Simulation summary

With DFT (r2SCAN), we obtain for trigonal Ni15Si24Bi (P3m1) a magnetization M of 0.00 μB per atom.
Calculations on rhombohedral K2Nb3Se6 (R32) with DFT (r2SCAN) yield a magnetization M of 0.00 μB per atom.
Calculations on tetragonal YRh2Si2 (I4/mmm) with DFT (r2SCAN) yield a magnetization M of 0.00 μB per atom.
Calculations on rhombohedral La2PTe (R-3m) with DFT (r2SCAN) yield a magnetization M of 0.00 μB per atom.
With r2SCAN+rVV10, we obtain for hexagonal Dy2Mn12P7 (P-6) (remark: 4f moments left out) a magnetization M of 0.00 μB per atom.
Calculations on monoclinic BiTiO3Br (C2/m) with hybrid DFT (HSE06) yield a magnetization M of 0.00 μB per atom.
With DFT (r2SCAN), we obtain for hexagonal Zr6GaC4 (P63/mmc) a magnetization M of 0.00 μB per atom.
Calculations on Ba4Zr3O10 (I4/mmm) with r2SCAN+rVV10 yield a magnetization M of 0.00 μB per atom.
With r2SCAN+U, we obtain for monoclinic CaVSiO5 (P21/c) a magnetization M of 0.00 μB per atom.
With r2SCAN+U+rVV10, we obtain for cubic perovskite SrTiO3 a magnetization M of 0.00 μB per atom.
Calculations on cubic Y3Sc5O12 (Ia-3d) with DFT (r2SCAN) yield a magnetization M of 0.00 μB per atom.
With DFT (r2SCAN), we obtain for hexagonal CaCu3Al2 (P6/mmm) a magnetization M of 0.00 μB per atom.